r2SCAN+rVV10 predicts that orthorhombic antiperovskite Ba3GeO(100) has an ionization potential of 1.8 eV.
r2SCAN+rVV10 predicts that Sr3AsN(100) in Pnma has an ionization potential of 1.8 eV.
r2SCAN+rVV10 predicts that SnIn3Br5(001) in P-1 has an ionization potential of 5.1 eV.
r2SCAN+rVV10 gives the (11-20) surface of CdZnSeS in P3m1 an ionization potential of 6.1 eV.
r2SCAN+rVV10 predicts that α-strontium cyanamide(100) has an ionization potential of 4.9 eV.
r2SCAN+rVV10 gives IrCoCl6(001) in F222 (NSP calculation) an ionization potential of 7.2 eV.
r2SCAN+rVV10 predicts that Th2Na3RbP4(0001) in P-3m1 has an ionization potential of 1.8 eV.
r2SCAN+rVV10 predicts that the (11-20) surface of NaBaHTe in P-6m2 has an ionization potential of 4.7 eV.
r2SCAN+rVV10 predicts that BaK2Te2(0001) in P-3m1 has an ionization potential of 3.0 eV.
DFT-r2SCAN gives the (100) surface of LaAuPb in F-43m an ionization potential of 3.5 eV.
r2SCAN+rVV10 gives the (01-11) surface of Th2N2Se in P-3m1 an ionization potential of 4.7 eV.
r2SCAN+rVV10 gives Pd2TlTe3(0001) in R-3m an ionization potential of 4.8 eV.
r2SCAN+rVV10 gives Be2SrN2(001) in I4/mcm an ionization potential of 1.3 eV.
DFT-r2SCAN predicts that the (010) surface of RhB3S3 in Cm has an ionization potential of 5.2 eV.
r2SCAN+D4 gives the (001) face of YOBr (yttrium oxybromide) in P4/nmm an ionization potential of 7.5 eV.
r2SCAN+rVV10 gives the (0001) surface of Cs2Zn8O9 in R-3m an ionization potential of 2.1 eV.
r2SCAN+rVV10 predicts that TiLi2Cl6(0001) in P-31m has an ionization potential of 8.3 eV.
r2SCAN+rVV10 gives the (011) surface of SnSiS3 in Pnma an ionization potential of 6.1 eV.
DFT-r2SCAN gives TiLa2CaO6(10-14) in R-3 an ionization potential of 5.7 eV.
r2SCAN+rVV10 predicts that the (010) surface of RbSi3P3 in Cmc21 has an ionization potential of 3.4 eV.
r2SCAN+rVV10 predicts that the (11-1) surface of NaN3 in C2/m has an ionization potential of 5.5 eV.
r2SCAN+D4 gives the (0001) face of BN (boron nitride) in P3112 an ionization potential of 6.0 eV.
r2SCAN+rVV10 predicts that the (001) surface of KLiPt in P4/nmm has an ionization potential of 2.8 eV.
r2SCAN+rVV10 gives CuCsO(110) in Cmcm an ionization potential of 1.6 eV.